* an O vacancy with added N near the interface of amorphous HfO2 on amorphous InGaZn4O7, 2.7 Å into the amorphous InGaZn4O7 from interface 1: r²SCAN (remark: one site in one model; the glass itself may hold the carrier; includes a wider rearrangement of the stack; the same calculation in HSE06 missed its lab check) transition level above valence band of amorphous InGaZn4O7 (+3/+2) 0.63 eV, transition level above valence band of amorphous InGaZn4O7 (+2/0) 0.79 eV